First-principles data

## tetragonal Al5Rh4Ir [#123]
r²SCAN+D3(BJ)+SOC results
remark: doubtful: it includes the strain energy of another functional's geometry
formation energy: -1.15 eV per atom

## In2GaAlN4 [I-4], Cd substituting for In (site 1 of 2), 25% Cd
DFT (PBEsol) results
remark: doubtful: the moment doesn't fit the electron count, so bands are partly filled on this k-mesh
net spin moment of the cell: 0.838 μB
largest spin moment on one atom: 0.154 μB

## rhombohedral TlErSe2 [#166]
PBEsol+SOC results
net magnetic moment: 0.66 μB per atom

## trigonal Al3Cu2 [#164], Si_Al center (6-fold site), 1 out of 18
HSE06 hybrid DFT results
density of states within about 0.4 eV of the Fermi level: 0.223 states/eV per atom